{"compound": "α-quartz SiO2(0001) with 9.7 geminal silanols per nm²", "system": "N atom (in C12H31N4W; bonded to C and W; N-C 1.43 Å, N-W 1.76 Å) of reacted W(NtBu)2(NMe2)2 (turned into C12H31N4W (with H from the slab, on O)), coverage 0.70 per nm²", "method": "r²SCAN ΔSCF on r²SCAN+rVV10 geometries", "remark": "its lab check passed, but had no case like this; other products may be lower", "N 1s core ionization energy (relative to the vacuum level of the surface with no adsorbate, calibrated using one experimental peak) [eV]": 402.06}
{"compound": "elementary step Ta(CO)3* + * → Ta(CO)2* + CO* on Si-terminated TaSi2(10-12)", "method": "rev-vdW-DF2", "Ta-C separation at the saddle point for the dissociating bond [Å]": 2.73, "ν_imag of the transition state (magnitude, slab frozen) [cm-1]": 100, "net adsorbate charge at the transition state from Bader analysis [e]": -0.04, "ZPE correction to Ea,fwd [eV]": -0.02}
{"compound": "NH2- and H-passivated Si(100)-2×1 (one of each per dimer, NH2 lining one side of the row and H the other)", "system": "O atom (in C2H4O2; bonded to H and C) of reacted acetic acid (inserted into a surface Si-Si bond), coverage 0.85 per nm²", "method": "HSE06 ΔSCF on r²SCAN+rVV10 geometries", "remark": "other products may be lower", "O 1s core ionization energy (relative to the vacuum level of the surface with no adsorbate, calibrated using one experimental peak) [eV]": 536.86}
{"compound": "amorphous InGaZnO4 of low density (5.24 g/cm³)", "system": "O atom (bonded to 2 In and 1 Ga; 3.75 Å from the defect) at interstitial H (charge -1; as a hydroxyl; nearest metals Ga at 2.5 Å, In at 2.8 Å, Zn at 3.1 Å, Ga at 3.2 Å and Zn at 5.4 Å)", "method": "r²SCAN", "remark": "not checked against measurements; a learned potential made the glass; it may ionize in a larger cell; metals trap two of the electrons, and in HSE06 such forms are almost never as stable as charge +1; includes a lasting rearrangement of the glass; without the cell's charged background, about 0.2 eV higher per unit of positive charge; with the core hole its sign may differ", "initial-state O 1s binding energy relative to the average for oxygen in the defect-free film [eV]": 0.28, "initial-state contribution to the O 1s binding energy shift, referenced to the same atom with no defect present [eV]": 0.16}